## ordered CdS0.25Se0.25Te0.5 [P-42m, no. 111]
PBEsol results
bulk modulus: 48 GPa

## HfZrVN3 [P63mc, no. 186]
PBEsol results
bulk modulus: 282 GPa

## MgTiCuZn [F-43m, no. 216]
PBEsol results
bulk modulus: 103 GPa

## Ga2Al3As4Bi [R3m]
PBEsol results
bulk modulus: 62 GPa

## RbCsAg3AuSb2 [Cm, no. 8]
HSE06 results
bulk modulus: 21 GPa

## CaLaIrGa [Amm2, no. 38]
HSE06 results
bulk modulus: 59 GPa

## Ta3Rh5 [Cmmm, no. 65]
BEEF-vdW results
bulk modulus: 232 GPa

## WNbZrSnS8 [P-1, no. 2]
PBEsol results
bulk modulus: 36 GPa

## Mn5Fe3N2 [I4/mmm, no. 139]
MACE-MPA-0 (machine-learned potential) results
bulk modulus: 156 GPa

## YAlO3 [R32, no. 155]
PET-OMAD-S (machine-learned potential) results
bulk modulus: 183 GPa
observed: YAlO3 (Pnma): bulk modulus = 192 GPa

## Ba2Zn3Si [P-6m2]
PBEsol results
bulk modulus: 41 GPa

## CdHg5Se2Te4 [Cm, no. 8]
PBEsol results
bulk modulus: 44 GPa

## Hg2ZnSSe2 [P3m1]
Stillinger-Weber (force field) results
bulk modulus: 64 GPa

## LaScAs [P4/nmm, no. 129]
HSE06 results
bulk modulus: 72 GPa

## Mg3NSb [Pm-3m]
PET-OMAD-S (machine-learned potential) results
bulk modulus: 84 GPa

## Pt3Au2 [P-3m1, no. 164]
HSE06 results
bulk modulus: 216 GPa

## Be2PAt [I-42d, no. 122]
PBEsol results
bulk modulus: 56 GPa

## Ge3TiO8 [Pmmm, no. 47]
r²SCAN results
bulk modulus: 245 GPa

## ScBiO4 [P2/c, no. 13]
PET-OMat-S+D3(BJ) (machine-learned potential) results
bulk modulus: 140 GPa

## Re9C2N [P-62m, no. 189]
PET-OMAD-S (machine-learned potential) results
bulk modulus: 386 GPa

## MgWSe4 [P2/c, no. 13]
PET-OMAD-S (machine-learned potential) results
bulk modulus: 55 GPa

## MgAlInS4 [P222, no. 16]
PET-OMat-S (machine-learned potential) results
bulk modulus: 39 GPa

## Ni3In2Bi [P6/mmm, no. 191]
SevenNet-0 (machine-learned potential) results
bulk modulus: 108 GPa

## ordered Hg0.5Zn0.5Se0.25Te0.75 [P-4m2, no. 115]
MACE-MPA-0 (machine-learned potential) results
bulk modulus: 41 GPa